{"compound": "GeTe", "space_group": "R3m, No. 160", "system": "polar rhombohedral structure, in compression along [2-1-10], other stresses relaxed", "method": "DFT (r2SCAN)", "ρv² of the softest acoustic phonon as q → 0 (compressive strain ε = 12%) [GPa]": 4.0}
{"compound": "Ag", "space_group": "Fm-3m, No. 225", "system": "pure shear stress on the (111) plane in the [-1-12] direction", "method": "DFT (r2SCAN)", "remark": "past the first instability in r2SCAN", "minimum eigenvalue of the acoustic tensor at 14% shear strain [GPa]": -1.6, "minimum eigenvalue of the acoustic tensor at 21% shear strain [GPa]": -6.8}
{"compound": "TiSi2", "space_group": "Cmcm", "system": "C49 structure, axes a < c < b, in shear on (010) along [001], other stresses relaxed", "method": "DFT (r2SCAN)", "minimum eigenvalue of the acoustic tensor at 17.5% shear strain [GPa]": 12.2}
{"compound": "Co", "space_group": "P6₃/mmc, No. 194", "system": "under [2-1-10] uniaxial tensile stress", "method": "DFT-PBEsol", "stiffness of the softest long-wavelength acoustic mode at a tensile strain of 7.5% [GPa]": 19.1}